Calculated properties

LAK on r²SCAN geometries predicts that a Ga atom (bonded to 4 O; 2.68 Å from the defect) at interstitial H (charge +1; as a hydroxyl; nearest metals Ga at 2.5 Å, Ga at 2.7 Å, In at 2.8 Å, Ga at 3.3 Å and Ga at 3.9 Å) in amorphous InGaZnO4 of low density (4.75 g/cm³) (remark: such values missed their lab check; a learned potential made the glass; includes a lasting rearrangement of the glass) has a quadrupole coupling C_Q of ⁷¹Ga of -26.6 MHz.
PBEsol ΔSCF on r²SCAN+rVV10 geometries gives a Nb atom (bonded to 5 Cl, and to O of the surface) of intact adsorbed NbCl5 on am-SiO2 with a surface OH concentration of 4.1 per nm² (θ = 0.69 nm⁻²) (remark: its lab check passed, but had no case like this; one small patch, and a learned potential made the glass; the surface is metastable, as it has a lower form; its calibration, in a metal, may not carry over; less sure for a transition metal in a compound) a core-level Nb 3d5/2 binding energy (from the vacuum level of the adsorbate-free surface, calibrated to one measured line) of 213.15 eV.